* trigonal ordered TiS$_{0.5}$SeTe$_{0.5}$ (P3m1): rVV10 V/N 23 Å³/atom
* Co2Al2SnSi (Imma): PBEsol density of states within about 0.4 eV of the Fermi energy 0.450 states/eV per atom, spin polarisation in the vicinity of the Fermi level 9.74 %, Voigt–Reuss–Hill shear modulus 67.51 GPa, VRH Young's modulus 171.9 GPa, largest single-site spin moment (m$_{max}$) 0.488 Bohr magnetons, Hill-averaged Poisson ratio 0.273
* trigonal Zr$_2$SnS$_2$Se$_4$ (P3m1): HSE06+D3(BJ) calculated bandgap energy 0.8 eV
* NbMo2Cu (Ama2): HSE06 V/N 15 Å³/atom
* trigonal ordered ZnS$_{0.25}$Se$_{0.75}$ (P3m1), -1.5% equibiaxial strain in (0001): r2SCAN ε$_⊥$ (normal to the (0001) plane) 0.886 %
* tetragonal Ta$_2$Au (P4/nmm): r2SCAN formation energy -0.1 eV per atom
* Ag3AuO2 (R-3m): PBEsol formation energy 0.0 eV per atom
* orthorhombic Ir$_5$Pt (Cmmm): HSE12s density of states within about 0.2 eV of the Fermi energy 0.796 states/eV per atom, Voigt–Reuss–Hill shear modulus 220.9 GPa, VRH Young's modulus 555.5 GPa, Hill-averaged Poisson ratio 0.257, aggregate compressional wave velocity V$_P$ 5.449 km s⁻¹, v$_t$ (polycrystal) 3.115 km s⁻¹
* orthorhombic AuAgIn$_3$Sn (Pmm2): r2SCAN V/N 24 Å³/atom
* L12 TaIr$_3$ (Pm-3m), P = 4 GPa: r2SCAN lowest zone-center optical phonon frequency (negative if imaginary) 130.6 cm^-1
* cubic Sc$_7$In (Fm-3m): LDA V/N 22 Å³/atom
* YSH (P63/mmc), -2% biaxial strain in the (11-20) plane: PET-OMat-S (machine-learned potential) lowest zone-center optical phonon frequency (negative if imaginary) 128.3 cm^-1